Formula; Symmetry; Case; Theory; Remark; Result
amorphous InGaZnO4 of low density (4.75 g/cm³); -; "Ga atom (bonded to 4 O; 3.30 Å from the defect) at an O vacancy (charge +2; the missing O was bonded to 1 In, 1 Ga and 1 Zn; nearest metals Zn at 2.3 Å, In at 3.3 Å, Ga at 3.3 Å and In at 3.6 Å)"; r2SCAN; "not checked against measurements; a learned potential made the glass; without the cell's charged background, about 0.2 eV higher per unit of positive charge; with the core hole its sign may differ"; "initial-state contribution to the Ga 1s binding energy shift from the average over Ga atoms in the defect-free film 0.12 eV; change in the atom's initial-state Ga 1s binding energy on introducing the defect 0.48 eV"
aqueous half-reaction [MoF5(H2O)] + e⁻ ⇌ [MoF5(H2O)]⁻; -; -; PBE0-D3(BJ)/SMD//B3LYP-D4 with 12 explicit outer waters; the method's mean absolute error on like measurements is 0.19 V; standard electrode potential relative to the standard hydrogen electrode (SHE) 0.97 V
reaction Al(CH3CH(CH2)CH3)2* → Al(CH3CH(CH2)CH3)* + CH3CH(CH2)CH3* on Al-terminated Al3Ta(110); -; -; harmonic transition-state theory on r2SCAN+rVV10//rev-vdW-DF2; "the same calculation in rev-vdW-DF2 missed its lab check on barriers; only an estimate, as no saddle converged"; "log10 of the forward rate constant in s⁻¹ at 200 °C 9.8; log10 of the forward rate constant in s⁻¹ at 300 °C 10.3; log10 of the forward rate constant in s⁻¹ at 400 °C 10.6; log10 kb (s⁻¹ per site, unit coverages) at 300 °C 12.6"
gaseous CoO(OH); -; name: hydroxooxocobalt; ωB97X-D3(BJ); -; "Hirshfeld charge on Co 0.61 e; Hirshfeld charge of the lone O atom attached to the central Co atom -0.35 e; net Hirshfeld charge of the hydroxide ligand -0.27 e; Hirshfeld spin on Co 2.94; net Hirshfeld spin population at the lone O ligand of the central Co 0.92; Hirshfeld spin on the coordinated OH group 0.15"
wurtzite AlN with Si replacing Al at the 180° domain wall on (21-30); -; an IDB* with a kink every 2½ cells, whose step moves those kinks, charge +1, one defect per 123 Å² of wall; PBEsol on r2SCAN+rVV10 geometries; "not checked against measurements; uncorrected for its images' field, which can attract the wall"; "activation energy of the single wall step that crosses the defect, taken in the easier direction 1.562 eV; ΔE‡ of the domain-wall step through the defect, harder direction 1.563 eV; overall energy barrier for the domain wall to pass the defect, easier direction 1.566 eV; highest overall energy barrier for domain-wall motion past the defect in the harder direction 1.630 eV"
perovskite-phase SrTiO3 with La occupying 4 of the Sr sites and Sc occupying 4 of the Ti sites in 8 formula units; -; one quasi-random cell, stress-free; HSE06 on r2SCAN+rVV10 geometries; not checked against measurements; total energy relative to the perovskite end members (0.5 SrTiO3 + 0.5 LaScO3) 67.4 meV per formula unit
an O vacancy in amorphous In-Ga-Zn oxide (In:Ga:Zn = 1:1:2); -; 162-atom sample no. 3, Fermi level at the conduction band minimum, against ½O2; HSE06; "a learned potential made the glass; not checked against measurements"; "lowest defect formation energy over all sites, charge state +2 1.97 eV; lowest defect formation energy over all sites, charge state 0 2.45 eV"
YAl2; Fd-3m; random distribution of Al on the Y sublattice, 5.9 per 100 lattice sites, or 18% of the Y sites; r2SCAN on PBEsol geometries; -; density of states at the Fermi level 0.51 states/(eV atom)